compound & system & method & remark & result \\
\hline
polar Pca2₁ phase of HfO$_{2}$ with 3.12 cat.% Ba and compensating vacancies on 1.56% of O sites & (001)-oriented film at -3% epitaxial strain, biaxial, one Hf$_{31}$BaO$_{63}$ special quasirandom structure, uniform switching in which polar layers become spacers and vice versa & r²SCAN & not checked against measurements & polarization reversal barrier 106.4 meV per formula unit; ΔE between final and initial polarization states, E$_{final}$ − E$_{initial}$, with dopants kept on their original sites 42.9 meV per formula unit; spontaneous polarisation along c, taken as half the switched charge 57.1 μC cm⁻² \\
polar orthorhombic (Pca21) ZrO2 with Ga on 3.12% of the cation sites and Nb on 3.12% of the cation sites & stress-free, one quasi-random Zr30GaNbO64 cell, uniform polarization reversal with the polar and spacer layers swapping roles & r²SCAN & not checked against measurements; another path to the same state is lower & polarization reversal barrier 57.5 meV per formula unit \\